Computed values

[SOGGA] copper aluminate (CuAl2O4) (space group Fd-3m): magnetic moment per atom = 0.14 μ_B/atom
[LDA] Hf2Si (space group I4/mcm) (remark: doubtful): electronic density of states near the Fermi level (within about 0.4 eV) = 0.458 states/eV per atom
[GGA-PBEsol] RhNiMo2 (space group Pmm2): electronic density of states near the Fermi level (within about 0.2 eV) = 0.761 states/eV per atom, ⟨v_F⟩ = 3.989 10⁵ m/s, modulus of rigidity (Hill average) = 126.2 GPa, aggregate Young's modulus Y (VRH) = 329.2 GPa, free-carrier plasma energy averaged over all directions = 5.564 eV, direction-averaged ρλ = 7.897 10⁻¹⁶ Ω m²
[GGA-PBEsol] PdPtMg2 (space group I4/mmm): bulk elastic modulus = 121 GPa
[PET-MAD-S 1.6 (machine-learned potential)] SnSiGe5C (space group Pm): enthalpy of formation = 0.35 eV per atom
[r²SCAN] TiBe5 (space group P6/mmm): enthalpy of formation = -0.22 eV per atom
[r²SCAN+D3(BJ)] GaIn3Se3S (space group Cm): electron effective mass = 0.14 m_0
[GGA-PBEsol] CaMg3O4 (space group Pmmm): modulus of rigidity (Hill average) = 104.8 GPa, aggregate Young's modulus Y (VRH) = 253.2 GPa, Poisson's ratio (Voigt–Reuss–Hill average) = 0.208, polycrystalline P-wave velocity = 9.015 km s⁻¹, polycrystalline shear wave velocity = 5.475 km s⁻¹
[r²SCAN] PtIrPr (space group Imma), uniaxial strain ε = -1% along [100] (remark: doubtful: the cell isn't fully relaxed): magnetic moment per atom = 0.75 μ_B/atom
[r²SCAN] GaZr6Sb (space group Pm-3), constrained to the Ta6GaSb lattice: average nearest-neighbor distance = 2.621 angstrom, ⟨d_NN⟩ (Zr site, 14-fold coordination) = 3.036 angstrom
[GGA-PBEsol] Mg3MnFe2Pt6 (space group Cmmm) (remark: not the ground state; doubtful: it relaxed to a cell whose proportions differ from the given one's by over 8%): bulk elastic modulus = 164 GPa
[HSE] YSbO4 (space group Cmmm) (remark: doubtful: it includes the strain energy of another functional's geometry): enthalpy of formation = -2.44 eV per atom